Q: What does r2SCAN give for a Zn atom (bonded to 5 O; to 4 O without the defect; 3.84 Å from the defect) at an O vacancy holding one H (charge +1; as H on metal; the missing O was bonded to 1 In, 1 Ga and 2 Zn; nearest metals Ga at 1.9 Å, In at 2.3 Å, Zn at 2.6 Å, Zn at 3.1 Å and In at 3.6 Å) in amorphous InGaZnO4 (a-InGaZnO4) (remark: not checked against measurements; a learned potential made the glass; includes a lasting rearrangement of the glass; without the cell's charged background, about 0.2 eV higher per unit of positive charge; with the core hole its sign may differ)?
A: The initial-state contribution to the Zn 1s binding energy shift from the average over Zn atoms in the defect-free film is -0.42 eV and the initial-state Zn 1s core-level binding energy shift relative to the same atom in the defect-free structure is -0.09 eV.